At the DD-PBE0 level, chlorine incorporated in place of oxygen in the amorphous InGaZnO$_{4}$ network (O site, original bond lengths 1.83 Å (Ga), 1.93 Å (Zn), 1.96 Å (Zn)) (remark: a learned potential made the glass; not checked against measurements; one site in one model; includes a lasting rearrangement of the glass) shows an incorporation energy of ½Cl$_{2}$ into the O vacancy (initial charge 0, final charge +1, Fermi energy at the CBM, negative if exothermic) of -2.86 eV and an incorporation energy of ½Cl$_{2}$ into the O vacancy (initial charge +2, final charge +1, Fermi energy at the CBM, negative if exothermic) of -3.03 eV. At the DD-PBE0 level, one Cl atom replacing one O atom in amorphous In-Zn oxide (In:Zn atomic ratio 1:3) (O site, original bond lengths 2.02 Å (Zn) and 2.11, 2.11, 2.45 Å (In)) (remark: a learned potential made the glass; not checked against measurements; one site in one model) shows an incorporation energy of ½Cl$_{2}$ into the O vacancy (initial charge +2, final charge +1, Fermi energy at the CBM, negative if exothermic) of -1.02 eV.